Simulation summary

Calculations on an As dangling bond (backed by one Al, one Ga and one In) with added F near the interface of Al2O3 on As-terminated In0.5Ga0.5As(001) (in In0.5Ga0.5As, 0.8 Å from the lower As-terminated In0.5Ga0.5As(001)/Al2O3 interface (no. 2)) with r²SCAN (remark: one site in one model; one charge is only metastable; a lower structure may be missing; the passivant doesn't stay bonded at the defect; the defect moves or rebonds away from this site; a nearby site is lower; a lower state of another sort isn't counted; the same calculation in HSE06 missed its lab check) yield an E(0/-1) − EV, with EV of In0.5Ga0.5As of -0.98 eV.